| Formula | Space group | Theory | Result | measured |
|---|---|---|---|---|
| MgBe2Se3 | Cc | HSE06 | calculated least direct gap 3.86 eV | - |
| ordered Mg$_{0.2}$Hg$_{0.8}$S | I$\bar{4}$m2 | HSE06 | calculated least direct gap 0.93 eV; density 6.49 g/cm³; energy above competing phases 6 meV/atom | - |
| MgF2 | Pbcn | HSE06 | calculated least direct gap 9.66 eV | MgF2 (P42/mnm): band gap 12.0 eV |
| RbY(TeO$_{3}$)$_{2}$ | Pnma | HSE06 | calculated least direct gap 4.29 eV; calculated band gap with spin-orbit coupling 4.28 eV | - |